DFT results

Ru substituting for Si at the coincidence interface of Si-terminated CoSi2(111) with two sheets of graphene, most stable site, one solute atom per 1.10 nm², matched at 3:7 surface cells, rotated by 10.9°, graphene strained by 0.1% and 0.1% | r2SCAN+rVV10 (remark: an idealized interface, with no sites tried inside the graphene) | nearest Si neighbor distance of the Ru solute: 2.40 Å | nearest Co neighbor distance of the Ru solute: 2.61 Å | Bader charge of the Ru solute: -0.75 e | Voronoi atomic volume of segregated Ru: 11.4 Å^3